Simulation summary

A C atom (bonded to 3 H and C; one of 2 alike) of intact adsorbed ZnEt2 on bare α-Al<sub>2</sub>O<sub>3</sub> (0001) substrate (adsorbed at an areal density of 0.73/nm²) was studied in r²SCAN on r²SCAN+rVV10 geometries (remark: at best metastable, as a reacted form is lower), where its atoms-in-molecules (AIM) charge on C in the ground state equals 0.05 e, its Bader charge on C in the core-hole state, including the charge of the hole equals -1.09 e and its increase in the adsorbate's Bader electron population with the core hole (an overestimate of the charge transfer) equals 0.12.
Within r2SCAN, the C<sub>Si</sub>–F<sub>O</sub> pair in quartz (SiO<sub>2</sub>) (P3<sub>2</sub>21) (charge +1, atom: C with 3 O at 1.28 to 1.29 Å, part of the defect) is found to have a QTAIM atomic charge of C in the ground state of 2.41 e.
Within r²SCAN on r²SCAN+rVV10 geometries, a C atom (bonded to H and 2 C, and to Ru of the surface) of intact adsorbed acetylacetone (enol) on uncovered (0001) face of ruthenium (adsorbed at an areal density of 0.99/nm²) is found to have an atoms-in-molecules (AIM) charge on C in the ground state of -0.11 e, a Bader charge on C in the core-hole state, including the charge of the hole of -1.23 e and an increase in the adsorbate's Bader electron population with the core hole (an overestimate of the charge transfer) of 0.81.
Ti on Si's site in 4H-SiC (P63mc) (4H polytype, charge 0, on the Si site with 4 C at 1.88 to 1.89 Å, atom: C with 3 Si at 1.86 to 1.87 Å and 1 Ti at 2.00 Å, 2.0 Å from the defect) was studied in r2SCAN, where its QTAIM atomic charge of C in the ground state equals -2.51 e and its Bader charge difference Δq of C (defective minus pristine crystal) equals 0.22 e.
Within r²SCAN on r²SCAN+rVV10 geometries, a C atom (in C2H5O; bonded to 2 H, O and C) of reacted MeCHO (turned into C2H5O (with H from the slab, on Si)) on H/Si(100)-(2×1) (1 ML, one H per dimer atom) (adsorbed at an areal density of 0.85/nm²) (remark: other products may be lower) is found to have an atoms-in-molecules (AIM) charge on C in the ground state of 0.53 e, a Bader charge on C in the core-hole state, including the charge of the hole of -0.58 e and an increase in the adsorbate's Bader electron population with the core hole (an overestimate of the charge transfer) of 0.17.
Within r²SCAN on r²SCAN+rVV10 geometries, a C atom (bonded to 3 H and C; one of 3 alike) of intact adsorbed NEt3 on uncovered (110) face of molybdenum (adsorbed at an areal density of 0.89/nm²) (remark: the hole is probably overscreened in this small cell; a charge-transfer final state, so the main line may lie higher) is found to have a Bader charge on C in the core-hole state, including the charge of the hole of -1.11 e and an increase in the adsorbate's Bader electron population with the core hole (an overestimate of the charge transfer) of 0.44.
Within r²SCAN on r²SCAN+rVV10 geometries, a C atom (in C5H7O2; bonded to O and 2 C; one of 2 alike) of reacted acetylacetone (enol) (split into C5H7O2 (on Hf) and H (on O)) on hydroxylated monoclinic HfO2(-111), with 2.3 terminal OH and 2.3 bridging OH per nm² (coverage 0.76 per nm²) (remark: other products may be lower) is found to have an atoms-in-molecules (AIM) charge on C in the ground state of 0.76 e and a spread of the C 1s initial-state shifts across like atoms (highest minus lowest) of 0.07 eV.
Within r²SCAN on r²SCAN+rVV10 geometries, a C atom (bonded to 3 H and Si; one of 3 alike) of gaseous methoxytrimethylsilane (SiMe3(OMe)) (isolated-molecule calculation) is found to have an atoms-in-molecules (AIM) charge on C in the ground state of -0.69 e, a Bader charge on C in the core-hole state, including the charge of the hole of -1.38 e and a spread of the C 1s initial-state shifts across like atoms (highest minus lowest) of 0.06 eV.